{"compound": "As4 Be1 Cd1 Si2", "space_group": "#82", "system": "-2.25% uniaxial strain along [001]", "method": "r2SCAN", "lowest optical phonon at the zone centre (negative if imaginary) [cm⁻¹]": 77.64}
{"compound": "Cd1 Se5 Zn4", "space_group": "#119", "system": "on the lattice of MgZn4Se5", "method": "HSE06", "lowest optical phonon at the zone centre (negative if imaginary) [cm⁻¹]": 42.50}
{"compound": "HfAuZn2", "space_group": "F-43m", "method": "HSE06", "lowest optical phonon at the zone centre (negative if imaginary) [cm⁻¹]": 111.4}
{"compound": "Ac2 H4 S1", "space_group": "#166", "method": "r2SCAN", "lowest optical phonon at the zone centre (negative if imaginary) [cm⁻¹]": 63.47, "mean electronic relative permittivity": 5.484, "long-wavelength refractive index (mean over directions)": 2.342, "birefringence (extraordinary less ordinary index)": -0.057}
{"compound": "N1 Sc2", "space_group": "#186", "method": "PBEsol", "lowest optical phonon at the zone centre (negative if imaginary) [cm⁻¹]": 55.07}
{"compound": "N4 W1 Y2", "space_group": "#70", "method": "r2SCAN", "lowest optical phonon at the zone centre (negative if imaginary) [cm⁻¹]": 85.85, "mean electronic relative permittivity": 6.257, "long-wavelength refractive index (mean over directions)": 2.501}
{"compound": "Au1 In2 Ni1", "space_group": "#160", "method": "HSE06", "lowest optical phonon at the zone centre (negative if imaginary) [cm⁻¹]": 50.87}
{"compound": "Ba5 Se4 Sr1 Te2", "space_group": "#12", "method": "PBEsol", "lowest optical phonon at the zone centre (negative if imaginary) [cm⁻¹]": 49.05, "mean electronic relative permittivity": 5.841, "long-wavelength refractive index (mean over directions)": 2.417}